Calculated properties

r2SCAN+rVV10 predicts that monoclinic tetracarbonyldichloroosmium(II) in C2/c has an energy of formation of -0.8 eV/atom.

r²SCAN gives tetragonal BaCoNiP2 in I-4m2 an energy of formation of -0.9 eV/atom.

r²SCAN gives tetragonal Ti5CoNi4 in P4/mmm an energy of formation of -0.3 eV/atom.

r²SCAN gives tetragonal FeCuSn4 in I4/mcm an energy of formation of 0.2 eV/atom.